At the HSE level, a Cr_Zr center in baddeleyite (ZrO2) (charge -2, spin 2, about C1 symmetry, nucleus: O with 3 Zr at 2.07 to 2.16 Å, 2.78 Å from the atom with the most spin) shows an atomic p spin population ρp (PAW sphere) of 0.007 electrons.
At the HSE level, the Y_Hf–Sn_Hf center in monoclinic HfO2 (charge +1, spin 1, about C1 symmetry, nucleus: O with 1 Sn at 2.01 Å, 1 Hf at 2.10 Å, 1 O at 2.25 Å and 1 Y at 2.38 Å, 3.02 Å from the atom with the most spin) shows an atomic p spin population ρp (PAW sphere) of 0.299 electrons.
At the HSE level, the Li_i–Fe_Ga center in wurtzite GaN [#186] (charge +1, spin 5/2, about Cs symmetry, nucleus: N with 3 Ga at 1.94 to 1.95 Å and 1 Fe at 1.97 Å, 1.97 Å from the atom with the most spin) shows an atomic p spin population ρp (PAW sphere) of 0.103 electrons.
According to HSE, the Ti_Al–Hf_Al center in wurtzite AlN (charge 0, spin 1, about C1 symmetry, nucleus: N with 3 Al at 1.88 to 1.90 Å and 1 Hf at 2.09 Å, 4.8 Å from the atom with the most spin) has an atomic p spin population ρp (PAW sphere) of 0.013 electrons.
According to HSE, Al on Hf's site next to W on Hf's site in HfZrO4 [Pc] (polar orthorhombic phase, Hf and Zr in alternate (001) planes, charge -2, spin 3/2, about C1 symmetry, nucleus: O with 1 Al at 1.87 Å and 2 Zr at 2.01 to 2.15 Å, 3.06 Å from the atom with the most spin) has an atomic p spin population ρp (PAW sphere) of 0.015 electrons.
According to HSE, an Ir_Ti center in tetragonal SrTiO3 [#140] (charge +1, spin 1, about C1 symmetry, nucleus: O with 1 Ir at 1.89 Å, 1 Ti at 2.11 Å and 3 Sr at 2.68 to 2.79 Å, 1.89 Å from the atom with the most spin) (remark: some of the distortion may be the host's own) has an atomic p spin population ρp (PAW sphere) of 0.200 electrons.
According to HSE, the Cu_i–Ca_Al center in corundum (Al2O3) (charge +2, spin 1, about C1 symmetry, nucleus: O with 4 Al at 1.90 to 2.14 Å and 1 Cu at 1.92 Å, 1.92 Å from the atom with the most spin) has an atomic p spin population ρp (PAW sphere) of 0.132 electrons.
According to HSE, a Sr_Ga center in β-Ga2O3 (charge +2, spin 3/2, on the Ga site with 6 O at a mean 2.00 Å, about Cs symmetry, nucleus: O with 3 Ga at 1.87 to 2.09 Å, 2.33 Å from the atom with the most spin, mean of 2 alike) (remark: a lower, rearranged state exists; a state with opposed spins is lower; the ground state is unsure) has an atomic p spin population ρp (PAW sphere) of 0.323 electrons.